Sn₂InAu (No. 123) by N12 (remark: without LO-TO splitting) -> highest-frequency Γ mode without LO–TO splitting 107 1/cm
AuPtCa₂P₂ (No. 187), +3% equibiaxial strain in (001) by DFT (PBEsol) -> density of states N(E) averaged over approximately E_F ± 0.2 eV 0.258 states/eV per atom, energy relative to the unstrained structure 12.59 meV atom⁻¹, direction-averaged in-plane stress σ_ip (positive for tension) 3.439 GPa
TaTi₃C (No. 221) by HSE06 hybrid DFT -> Voigt-Reuss-Hill Poisson ratio ν_VRH 0.309, longitudinal sound speed in the polycrystalline material 6.157 km/s, shear sound speed (polycrystalline) 3.236 km/s, Debye temperature (elastic) 438.1 K
Cu₂Pd₃ (No. 166), pressurized to 8 GPa by r2SCAN meta-GGA -> lowest optical phonon frequency at Γ (imaginary shown as negative) 64.06 1/cm
HfLa₄ (No. 166), pressurized to 2 GPa by OFR2 -> density of states N(E) averaged over approximately E_F ± 0.2 eV 1.391 states/eV per atom
CaCu2P2 (P-3m1) by DFT (PBEsol) -> room-temperature resistivity 24 μΩ-cm
Pd₅NiV₂ (No. 139) by r2SCAN meta-GGA (remark: doubtful) -> magnetic moment per atom 0.3 μB per atom
V₂TiZrN₄ (No. 47) by DFT (PBEsol) -> calculated energy band gap 0.0 eV